{"formula": "clean Cu(111)", "case": "tetrakis(dimethylamido)hafnium adsorbed on a full inhibitor layer of methanethiol (bound by MeSH → CH3S* + ½ H2; 6.1 per nm²), surface cell area 1.48 nm²", "xc": "transition-state theory on optB88-vdW//r²SCAN+rVV10", "remark": "not checked against measurements; with estimated vibrations", "log10 of the rate coefficient for molecular desorption in s⁻¹ at 150 °C": 9.9, "log10 of the rate coefficient for molecular desorption in s⁻¹ at 250 °C": 11.7, "log10 of the rate coefficient for molecular desorption in s⁻¹ at 350 °C": 12.9}
{"formula": "alpha-cristobalite SiO2(101) with a surface Cl concentration of 4.9 atoms nm⁻²", "case": "butanethiol adsorbed, surface cell area 1.63 nm²", "xc": "transition-state theory on ωB97M-V//r²SCAN+rVV10", "remark": "not checked against measurements", "log10 of the rate coefficient for molecular desorption in s⁻¹ at 150 °C": 12.4}
{"formula": "amorphous Si3N4 with 4.3×10¹⁴ cm⁻² NH2 and 4.3×10¹⁴ cm⁻² NH", "case": "(cyclopentadienyl)tris(dimethylamido)hafnium adsorbed on a full inhibitor layer of trichloro(propyl)silane (bound by Si(nPr)Cl3 + H* → SiC3H7Cl2* + HCl; 2.6 per nm²), less one molecule per cell,, surface cell area 1.16 nm²", "xc": "transition-state theory on optB88-vdW//r²SCAN+rVV10", "remark": "not checked against measurements; one patch of a glass that a learned potential made; the slab has a lower form; with estimated vibrations", "log10 of the rate coefficient for molecular desorption in s⁻¹ at 150 °C": 8.7, "log10 of the rate coefficient for molecular desorption in s⁻¹ at 250 °C": 10.7, "log10 of the rate coefficient for molecular desorption in s⁻¹ at 350 °C": 12.0}
{"formula": "bare TiN(100)", "case": "bis(ethylcyclopentadienyl)ruthenium adsorbed on a full inhibitor layer of bis(dimethylamino)dimethylsilane (bound by SiMe2(NMe2)2 → SiC4H12N* + C2H6N*; 1.1 per nm²), 1.78 nm² cell", "xc": "transition-state theory on rev-vdW-DF2//r²SCAN+rVV10", "remark": "not checked against measurements; with estimated vibrations", "log10 of the rate coefficient for molecular desorption in s⁻¹ at 150 °C": 11.8}
{"formula": "clean Ru(0001)", "case": "(diisopropylamino)silane adsorbed on a full inhibitor layer of (dimethylamino)trimethylsilane (bound by SiMe3(NMe2) → SiC5H14N* + ½ H2; 1.9 per nm²), surface cell area 1.57 nm²", "xc": "transition-state theory on r²SCAN+rVV10", "remark": "not checked against measurements; with estimated vibrations", "log10 of the rate coefficient for molecular desorption in s⁻¹ at 150 °C": 12.5}
{"formula": "amorphous HfO2 with 6.7 OH per 100 Å² of surface", "case": "tetrakis(tert-butoxo)hafnium adsorbed on a full inhibitor layer of butanethiol (bound by BuSH + OH* → C4H9S* + H2O; 3.3 per nm²), less one molecule per cell,, surface cell area 1.19 nm²", "xc": "transition-state theory on rev-vdW-DF2//r²SCAN+rVV10", "remark": "not checked against measurements; crowded by its periodic images; one patch of a glass that a learned potential made; with estimated vibrations", "log10 of the rate coefficient for molecular desorption in s⁻¹ at 150 °C": 12.0}
{"formula": "Si(100)-(2×1), with one H on each dimer atom", "case": "H2 adsorbed, 1.18 nm² cell", "xc": "transition-state theory on rev-vdW-DF2//r²SCAN+rVV10", "remark": "not checked against measurements", "log10 of the rate coefficient for molecular desorption in s⁻¹ at 150 °C": 12.8, "log10 of the rate coefficient for molecular desorption in s⁻¹ at 250 °C": 12.8, "log10 of the rate coefficient for molecular desorption in s⁻¹ at 350 °C": 12.7, "log10 of the rate coefficient for molecular desorption in s⁻¹ at 450 °C": 12.6}
{"formula": "disordered RuO2 layer on Ru(0001), with 3.8 OH per nm² (a model of ruthenium's native oxide)", "case": "bis(ethylcyclopentadienyl)ruthenium adsorbed on a full inhibitor layer of (dimethylamino)trimethylsilane (bound by SiMe3(NMe2) + H* → SiC3H9* + C2H7N; 2.5 per nm²), 1.57 nm² cell", "xc": "transition-state theory on rev-vdW-DF2//r²SCAN+rVV10", "remark": "not checked against measurements; its electronic state is in doubt; one patch of a glass that a learned potential made; with estimated vibrations", "log10 of the rate coefficient for molecular desorption in s⁻¹ at 150 °C": 12.1}
{"formula": "clean W(110)", "case": "Mo(C6H6)2 adsorbed on a full inhibitor layer of acetic acid (bound by AcOH → C2H3O2* + ½ H2; 7.4 per nm²), surface cell area 1.48 nm²", "xc": "transition-state theory on r²SCAN+rVV10", "remark": "not checked against measurements; a structure isn't fully relaxed; with estimated vibrations", "log10 of the rate coefficient for molecular desorption in s⁻¹ at 150 °C": 12.4}
{"formula": "wurtzite CoO(0001) with 5.7 bridging OH per nm² (a model of native cobalt oxide)", "case": "tetrakis(dimethylamido)hafnium adsorbed on a full inhibitor layer of acetylacetone (enol) (bound by Hacac + OH* → C5H7O2* + H2O; 2.8 per nm²), surface cell area 1.40 nm²", "xc": "transition-state theory on HSE06-D3(BJ)//r²SCAN+rVV10", "remark": "not checked against measurements; with estimated vibrations", "log10 of the rate coefficient for molecular desorption in s⁻¹ at 150 °C": 12.1}
{"formula": "amorphous Al2O3 with 7.2 OH per 100 Å² of surface", "case": "bis(ethylbenzene)molybdenum adsorbed on a full inhibitor layer of acetic acid (bound by AcOH + OH* → C2H3O2* + H2O; 5.4 per nm²), surface cell area 1.11 nm²", "xc": "transition-state theory on rev-vdW-DF2//r²SCAN+rVV10", "remark": "not checked against measurements; one patch of a glass that a learned potential made; the reference layer relaxed to a lower form; the slab has a lower form; with estimated vibrations", "log10 of the rate coefficient for molecular desorption in s⁻¹ at 150 °C": 11.8}